Simulation summary

the reaction Ru(CH3)F4* + H* → RuF4* + CH4* on Ru(0001) | harmonic transition-state theory on r2SCAN+rVV10//rev-vdW-DF2 (remark: the same calculation in rev-vdW-DF2 missed its lab check on barriers) | log10 of the forward reaction rate per site in s⁻¹ at unit coverages and 200 °C: -3.2 | log10 of the forward reaction rate per site in s⁻¹ at unit coverages and 300 °C: -0.3 | log10 of the forward reaction rate per site in s⁻¹ at unit coverages and 400 °C: 1.8 | log10 of the site-normalized backward rate constant in s⁻¹ at unit coverages, 300 °C: -1.5
reaction Mo((CH3)3CN)2Cl2* + B* → Mo((CH3)3CN)2Cl* + BCl* on Mo(110) | harmonic transition-state theory on rev-vdW-DF2 (remark: this method missed its lab check on barriers; the barrier may be far too high, as the path may not begin at the reactant's lowest pose) | log10 of the forward reaction rate per site in s⁻¹ at unit coverages and 200 °C: 1.7 | log10 of the forward reaction rate per site in s⁻¹ at unit coverages and 300 °C: 3.6 | log10 of the forward reaction rate per site in s⁻¹ at unit coverages and 400 °C: 4.9 | log10 of the site-normalized backward rate constant in s⁻¹ at unit coverages, 300 °C: 7.2
breakdown of RhCl(CO)2* into RhCl(CO)* and CO* on an Rh(111) surface carrying a preadsorbed Si layer of 9.9 atoms per nm², 1.01 nm² cell | harmonic transition-state theory on r2SCAN+rVV10//rev-vdW-DF2 (remark: the same calculation in rev-vdW-DF2 missed its lab check on clean surfaces' barriers; a pose with a barely broken bond is lower; an adsorbed state may be short-lived; it may split as it lands; the slab's lower magnetic state isn't used; may be too fast, as any rise to the separated fragments isn't counted) | log10 kf(200 °C) in s⁻¹: 8.7 | log10 kf(300 °C) in s⁻¹: 9.7 | log10 kf(400 °C) in s⁻¹: 10.4
reaction Ir(EtCp)(CO)2* → Ir(CO)2* + (EtCp)* on Ir(111) | harmonic transition-state theory on r2SCAN+rVV10//rev-vdW-DF2 (remark: the same calculation in rev-vdW-DF2 missed its lab check on barriers) | log10 kf(200 °C) in s⁻¹: 9.0 | log10 kf(300 °C) in s⁻¹: 9.7 | log10 kf(400 °C) in s⁻¹: 10.2 | log10 of the site-normalized backward rate constant in s⁻¹ at unit coverages, 300 °C: 6.9 | log10 of the fraction of gas-phase collisions with the surface that lead to reaction at 300 °C: 0.0
Al(CH3)3(a) → Al(CH3)2(a) + CH3(a) at the Al-terminated RuAl(100) surface | harmonic transition-state theory on optB88-vdW//rev-vdW-DF2 (remark: the same calculation in rev-vdW-DF2 missed its lab check on barriers) | log10 kf(200 °C) in s⁻¹: 4.1 | log10 kf(300 °C) in s⁻¹: 5.8 | log10 kf(400 °C) in s⁻¹: 6.9 | log10 of the site-normalized backward rate constant in s⁻¹ at unit coverages, 300 °C: 7.4 | log10 of the fraction of gas-phase collisions with the surface that lead to reaction at 300 °C: -0.8
decomposition of SiH2Cl2* to SiH2Cl* + Cl* over silicon-terminated C54 TiSi2(111) with additional preadsorbed silicon (8.8 atoms/nm²), 1.36 nm² cell | harmonic transition-state theory on r2SCAN+rVV10//rev-vdW-DF2 (remark: the same calculation in rev-vdW-DF2 missed its lab check on clean surfaces' barriers) | log10 kf(200 °C) in s⁻¹: 3.0 | log10 kf(300 °C) in s⁻¹: 4.6 | log10 kf(400 °C) in s⁻¹: 5.7 | log10 of the site-normalized backward rate constant in s⁻¹ at unit coverages, 300 °C: 0.2 | log10 of the fraction of gas-phase collisions with the surface that lead to reaction at 300 °C: -8.3
the reaction Si(CH3)2(CHCH2)* → Si(CH3)(CHCH2)* + CH3* on Al-terminated θ-CuAl2(001) | harmonic transition-state theory on rev-vdW-DF2 (remark: this method missed its lab check on barriers) | log10 kf(200 °C) in s⁻¹: 2.3 | log10 kf(300 °C) in s⁻¹: 4.2 | log10 kf(400 °C) in s⁻¹: 5.5 | log10 of the site-normalized backward rate constant in s⁻¹ at unit coverages, 300 °C: 3.1
Ta(NH2)Br3* + H* → Ta(NH2)Br2* + HBr* on the N-terminated ε-TaN(10-11) surface | harmonic transition-state theory on optB88-vdW//rev-vdW-DF2 (remark: the same calculation in rev-vdW-DF2 missed its lab check on barriers; the surface itself rearranges; only an estimate, as no saddle converged) | log10 of the forward reaction rate per site in s⁻¹ at unit coverages and 200 °C: -50.0 | log10 of the forward reaction rate per site in s⁻¹ at unit coverages and 300 °C: -38.9 | log10 of the forward reaction rate per site in s⁻¹ at unit coverages and 400 °C: -31.0 | log10 of the site-normalized backward rate constant in s⁻¹ at unit coverages, 300 °C: -21.3
SiHN(CH3)2* → N(CH3)2* + SiH* on the Si-terminated ZrSi2(021) surface (c < a < b) | harmonic transition-state theory on rev-vdW-DF2 (remark: this method missed its lab check on barriers) | log10 kf(200 °C) in s⁻¹: 8.7 | log10 kf(300 °C) in s⁻¹: 9.3 | log10 kf(400 °C) in s⁻¹: 9.7 | log10 of the site-normalized backward rate constant in s⁻¹ at unit coverages, 300 °C: 3.1
the reaction cyclo[C(CH2CH3)(SiH2)CHCHCHCH]* → (EtCp)* + SiH2* on Si-terminated NiSi2(111) | harmonic transition-state theory on optB88-vdW//rev-vdW-DF2 (remark: the same calculation in rev-vdW-DF2 missed its lab check on barriers) | log10 kf(200 °C) in s⁻¹: 2.2 | log10 kf(300 °C) in s⁻¹: 4.1 | log10 kf(400 °C) in s⁻¹: 5.4 | log10 of the site-normalized backward rate constant in s⁻¹ at unit coverages, 300 °C: 1.6
the reaction NH3* + I* → NH2* + HI* on Co/Si-terminated CoSi(100) | harmonic transition-state theory on r2SCAN+rVV10//rev-vdW-DF2 (remark: the same calculation in rev-vdW-DF2 missed its lab check on barriers; the slab's lower magnetic state isn't used) | log10 of the forward reaction rate per site in s⁻¹ at unit coverages and 200 °C: -1.0 | log10 of the forward reaction rate per site in s⁻¹ at unit coverages and 300 °C: 1.3 | log10 of the forward reaction rate per site in s⁻¹ at unit coverages and 400 °C: 3.0
reaction Al(CH3CH(CH2)CH3)(Cp)* → Al(CH3CH(CH2)CH3)* + (Cp)* on Al-terminated Al3Ti(110) | harmonic transition-state theory on RPBE//rev-vdW-DF2 (remark: the saddle has no imaginary mode on a rigid slab) | log10 kf(200 °C) in s⁻¹: 10.3 | log10 kf(300 °C) in s⁻¹: 10.7 | log10 kf(400 °C) in s⁻¹: 11.0 | log10 of the site-normalized backward rate constant in s⁻¹ at unit coverages, 300 °C: 7.4
dissociation of Mo(HCl)(NH2)Cl2* into Mo(NH2)Cl2* and HCl* on Mo/N-terminated β-Mo2N(001) | harmonic transition-state theory on r2SCAN+rVV10//rev-vdW-DF2 (remark: the same calculation in rev-vdW-DF2 missed its lab check on barriers; the barrier may be far too high, as the path may not begin at the reactant's lowest pose; further bonds break past the saddle) | log10 kf(200 °C) in s⁻¹: 5.4 | log10 kf(300 °C) in s⁻¹: 6.7 | log10 kf(400 °C) in s⁻¹: 7.6 | log10 of the site-normalized backward rate constant in s⁻¹ at unit coverages, 300 °C: 6.9
splitting of surface-bound BOC(CH3)(CHC(CH3)(O)) into surface-bound acac and one B adatom on the (0001) face of Co, acac: acetylacetonate | harmonic transition-state theory on rev-vdW-DF2 (remark: this method missed its lab check on barriers; only an estimate, as no saddle converged) | log10 kf(200 °C) in s⁻¹: -6.1 | log10 kf(300 °C) in s⁻¹: -2.9 | log10 kf(400 °C) in s⁻¹: -0.5 | log10 of the site-normalized backward rate constant in s⁻¹ at unit coverages, 300 °C: 4.0
hydrogen transfer from adsorbed CH3CC to the Si-terminated (10-11) surface of hexagonal MoSi2 to form adsorbed CH2CC | harmonic transition-state theory on optB88-vdW//rev-vdW-DF2 (remark: the same calculation in rev-vdW-DF2 missed its lab check on barriers) | log10 kf(200 °C) in s⁻¹: -0.8 | log10 kf(300 °C) in s⁻¹: 1.6 | log10 kf(400 °C) in s⁻¹: 3.3 | log10 of the site-normalized backward rate constant in s⁻¹ at unit coverages, 300 °C: 6.0
reaction Al(CH3)(Cp)* → Al(CH3)* + (Cp)* on Al/Ir-terminated IrAl(110) | harmonic transition-state theory on r2SCAN+rVV10//rev-vdW-DF2 (remark: the same calculation in rev-vdW-DF2 missed its lab check on barriers) | log10 kf(200 °C) in s⁻¹: 7.8 | log10 kf(300 °C) in s⁻¹: 8.8 | log10 kf(400 °C) in s⁻¹: 9.5 | log10 of the site-normalized backward rate constant in s⁻¹ at unit coverages, 300 °C: 9.6